Calculated properties

Cr3Si-type triniobium aluminide, substitutional Ti impurity at the Nb site (Ti_Nb), 1 out of 24 by DFT-r2SCAN => ΔE_sub -0.1 eV
InNb2Pd9 in P4/mmm, substitutional Cd impurity at the Pd site (Cd_Pd) (site 4 of 4), 1 out of 18 by DFT-PBEsol => ΔE_sub 1.3 eV
Al4Co2CuNi in P4mm, substitutional Mn impurity at the Ni site (Mn_Ni), 1 out of 4 by DFT-r2SCAN (remark: doubtful) => ΔE_sub 1.2 eV
Cu4Ge4Ta5 in P-1, substitutional Zr impurity at the Ta site (Zr_Ta) (11-fold site), 1 out of 10 by r2SCAN+SOC (remark: doubtful: it includes the strain energy of another functional's geometry) => ΔE_sub -1.0 eV